Simulation summary

| Crystal | Case | Theory | Remark | Result |
|---|---|---|---|---|
| a-SiO_x with x = 1.5 (simulation cell: Si44O66) | reaction Si-Si + HF → Si-F + H-Si of one molecule with one Si-Si bond, at one 2.33 Å bond picked for a low transition state, with the attacked Si bonded to 2 O and 2 Si, and the leaving Si to 2 O and 2 Si at angles of 101°, 111° and 122° to the bond | rev-vdW-DF2 on r2SCAN+rVV10 geometries | the same calculation in r2SCAN+rVV10 missed its lab check on reaction energies; the glass is a bond-switching model | reaction energy (from the free gas and the empty glass, negative if favourable) -0.68 eV |
| splitting of Al(CH3)F* into co-products AlF* and CH3* on the (111) face of rhodium | - | rev-vdW-DF2 | this method puts whole depositions too far uphill | reaction energy (each species adsorbed separately) -0.21 eV |
| decomposition of surface-bound SiHBr to surface-bound SiBr and hydrogen adatom on W(110) | - | RPBE//rev-vdW-DF2 | not checked against measurements | reaction energy (each species adsorbed separately) -0.50 eV |
| silicon (100)-(2×1) with a single fluorine on each dimer atom | etch step (*Si)2SiF2 + H(g) → (*Si)SiHF2 + *Si• (H• breaking the Si-Si back bond; once the site has reacted with 1 F2), 1.18 nm² cell | r2SCAN+rVV10 | not checked against measurements; its electronic state is in doubt | reaction energy (from the separated reactants to the product, at the best site found) -1.37 eV |
| fluorinated m-HfO2(-111), F areal density 18.3 × 10¹⁴ cm⁻² | ligand transfer F* + Si(CH3)4 → CH3* + SiF(CH3)3, which hands CH3 to a top Hf atom (originally bonded to 5 F and 3 O), 1.31 nm² cell | r2SCAN+rVV10 | not checked against measurements; other bonds change too; the product has a lower form; the starting site has a lower form; the surface is metastable, as it has a lower form | reaction energy (from the separated reactants to the separated products) 1.51 eV; desorption energy of the gaseous product 1.23 eV |
| the reaction Mo(OH)* + H* → Mo* + H2O* on Si-terminated tetragonal MoSi2(112) | - | r2SCAN+rVV10//rev-vdW-DF2 | this method puts whole depositions too far uphill | reaction energy (each species adsorbed separately) 1.67 eV |
| bare Cu(111) facet | reaction MoCl3* → MoCl2* + Cl* (further dissociation; following MoCl5 → MoCl4* + Cl* and then MoCl4* → MoCl3* + Cl*; the grafted Mo is bonded to four Cu of the surface), 0.88 nm² cell | RPBE//r2SCAN+rVV10 | not checked against measurements | reaction energy 0.37 eV; reaction energy (to the product, at the best site found) 0.23 eV |
| decomposition of surface-bound CNC(CH3)NC to surface-bound CNC(CH2)NC and hydrogen adatom on Co(0001) | - | rev-vdW-DF2 | not checked against measurements | reaction energy (each species adsorbed separately) 0.61 eV |
| bare Ru(0001) facet | reaction TiCl2* → TiCl* + Cl* (further dissociation; following TiCl4 → TiCl3* + Cl* and then TiCl3* → TiCl2* + Cl*; the grafted Ti is bonded to four Ru of the surface), 1.01 nm² cell | r2SCAN+rVV10 | not checked against measurements | reaction energy 0.70 eV; reaction energy (to the product, at the best site found) 0.64 eV |
| the reaction cyclo[CH(CH2CH3)CH2CH2CH2CH2]* → cyclo[C(CH2CH3)CH2CH2CH2CH2]* + H* on Ni-terminated δ-Ni2Si(100) (axes b < a < c) | - | optB88-vdW//rev-vdW-DF2 | not checked against measurements | reaction energy (each species adsorbed separately) 0.56 eV |
| reaction NH* → H* + N* on Sc/Si-terminated ScSi(010) (axes c < a < b) | - | optB88-vdW//rev-vdW-DF2 | not checked against measurements; the program warned about an electronic state | reaction energy (each species adsorbed separately) -0.02 eV |
| decomposition of surface-bound CHNH2 to surface-bound CHNH and hydrogen adatom on Ir(111) | - | RPBE//rev-vdW-DF2 | not checked against measurements | reaction energy (each species adsorbed separately) 0.09 eV |